First-principles data

We ran DFT-r2SCAN on HfTaW2 (P3m1) and found that its theoretical density is 16.44 g/cc, its cohesion energy is 7.64 eV/atom and its DOS at the Fermi level is 0.443 per eV per atom.

We ran DFT-HSE06 on BLi5O4 (Pbca, orthorhombic) and found that its computed direct gap E_g^dir is 7.60 eV.

When ZnAl2Se4 (zinc aluminum selenide) (C2/m, monoclinic) is calculated with DFT-r2SCAN, the theoretical density is 5.03 g/cc, the formation energy with respect to competing phases is 164 meV atom⁻¹ and the cohesion energy is 3.51 eV/atom. Experiment gives ZnAl2Se4 (I-4) a density of 4.37 g/cm³ (direct experimental density, not x-ray).

We ran DFT-r2SCAN on O5Sr3Ta (P63/m, hexagonal) (remark: the magnetic order is undecided) and found that its maximum local magnetic moment is 0.12 μ_B and its μ_0M_s is 0.03 T.

When the (1 1 0) Ag2AsCuS4 surface (I-42m, tetragonal) is calculated with DFT-r2SCAN (remark: may be polar), the surface formation energy is 0.33 J/m^2.

We ran DFT-r2SCAN on MoO5Y2 (P4/m, tetragonal) and found that its modulus of rigidity is 67 GPa and its elastic modulus (E) is 177 GPa.

When InO4V2 (I41/amd, tetragonal) is calculated with r²SCAN+U, the theoretical density is 5.68 g/cc and the formation energy with respect to competing phases is 55 meV atom⁻¹.

We ran HSE06+D3 on Bi2CoO6Sn (P21/c, monoclinic) and found that its E_form is -1.42 eV/atom.

We ran r²SCAN+rVV10 on CmOI (P4/nmm) and found that its maximum local magnetic moment is 6.35 μ_B, its μ_0M_s is 0.00 T and its energy by which FM order is favored over the best competing order is -25.9 meV per magnetic atom.

We ran HSEsol on Li4SnTe4 (Aea2, orthorhombic) and found that its computed band gap E_g is 1.89 eV.

We ran r²SCAN+rVV10 on O4Pb5 (F-43m, cubic) and found that its V/N is 27.5 Å^3/atom.

We ran the RPA on formation and cohesion (on r²SCAN's orbitals) on BaSb2O6 (barium antimonate) (P-31m, trigonal) and found that its RPA-calculated E_form is -2.09 eV/atom and its cohesive energy in the random-phase approximation is 4.54 eV/atom.

When AsInMn (P4/nmm, tetragonal) is calculated with DFT-r2SCAN, the maximum local magnetic moment is 3.84 μ_B, the μ_0M_s is 0.00 T, the unsigned degree of spin polarisation at E_F is 0.00 % and the energy by which FM order is favored over the best competing order is -301 meV per magnetic atom.

We ran DFT-r2SCAN on Cu3HfO5 (P21, monoclinic) and found that its formation energy with respect to competing phases is 46 meV atom⁻¹ and its cohesion energy is 5.32 eV/atom.

When Hf5Au4In3 (P-43m) is calculated with DFT-r2SCAN, the magnetization M is 0.08 μ_B/atom.

When GeN3W (P63/mmc, hexagonal) (spin polarization neglected) is calculated with DFT-r2SCAN, the V/N is 10.9 Å^3/atom.

We ran DFT-r2SCAN on LaN3W2 (I-4m2, tetragonal) and found that its magnetization M is 0.00 μ_B/atom.

When C26H26O2N10S14 (P-1, triclinic) is calculated with HSE06+D3, the E_form is 0.04 eV/atom.

When the (3 0 1) facet of InVO4 (indium vanadate) (I41/amd, tetragonal) is calculated with DFT-r2SCAN, the surface formation energy is 0.74 J/m^2.

When Pb2O3 (lead sesquioxide) (P21/c, monoclinic) is calculated with r²SCAN+rVV10, the magnetization M is 0.00 μ_B/atom.

We ran DFT-r2SCAN on O5Ru2 (Pbam, orthorhombic) and found that its V/N is 11.5 Å^3/atom.

When H6PSi3 (I213, cubic) is calculated with DFT-r2SCAN, the theoretical density is 0.45 g/cc, the formation energy with respect to competing phases is 34 meV atom⁻¹ and the cohesion energy is 3.15 eV/atom.

We ran r²SCAN+DMFT at 600 K with a fixed double counting, paramagnetic on YFe (Cmcm) (double counting: fixed, bands: r2scan, kelvin: 600) and found that its DMFT bandgap E_g in the PM phase is 0.0 eV, its DMFT long-time local moment along one axis in the paramagnetic state, maximum over sites is 1.22 μ_B and its largest equal-time local moment ⟨m_z²⟩^(1/2) from dynamical mean-field theory (DMFT) is 2.11 μ_B.

When BGaN2 (P21, monoclinic) is calculated with DFT-r2SCAN, the computed band gap E_g is 1.89 eV.